DFT results

We ran r2SCAN+rVV10 on Mn(NH3)2S [Imm2] and found that its calculated smallest direct gap is 3.00 eV.
When LiCu3UO8 [P3m1] is calculated with r2SCAN meta-GGA, the mass density is 6.74 g/cm³, the energy relative to the most stable decomposition products is 105 meV per atom, the cohesive energy per atom is 4.73 eV/atom and the total density of states (TDOS) at E_F is 0.10 per eV per atom.
We ran r2SCAN meta-GGA on Gd2Pt2In [P4/mbm] and found that its formation enthalpy is -1.14 eV/atom.
When barium zirconium trisulfide [Cmc2_1] is calculated with r2SCAN meta-GGA, the net magnetic moment μ is 0.00 μB/atom.
We ran r2SCAN meta-GGA on K2AuAlAs2 [P4_2/m] and found that its mass density is 4.41 g/cm³, its energy relative to the most stable decomposition products is -1 meV per atom and its cohesive energy per atom is 3.06 eV/atom.
When TiSi5O12 [I-4] (temperature: 1200) is calculated with PET-MAD corrected by r2SCAN, by classical dynamics at 300 K, the linear thermal expansivity at 300 K by molecular dynamics using an interatomic potential corrected by density functional theory is -8.6 ×10⁻⁶ K⁻¹.
We ran derived from the filling of voids (a learned potential's choice of filling) on Cu2(AsO4)Cl [P2_1/m] and found that its theoretical specific capacity for lithium insertion is 44 mAh/g.
When YF3 [P63cm] is calculated with r2SCAN0, the calculated smallest direct gap is 11.53 eV, the mass density is 5.36 g/cm³ and the energy relative to the most stable decomposition products is 28 meV per atom. In the lab, YF3 (Pnma) shows a density of 5.069 g/cm³.
When W3Os5 [P63/mmc] is calculated with DFT (PBE), the net magnetic moment μ is 0.00 μB/atom.
When CdTiTeO6 [P2_1] is calculated with r2SCAN meta-GGA, the formation enthalpy is -1.86 eV/atom.
We ran r2SCAN meta-GGA on Cs2PbNiBr6 [P-6m2] and found that its maximum on-site magnetic moment is 1.56 μB, its saturation magnetization is 0.00 T and its E(lowest non-FM order) − E(FM) is -2 meV per magnetic atom.
We ran r2SCAN meta-GGA on cadmium tetraphosphide [P2_1/c] and found that its incompressibility is 64 GPa.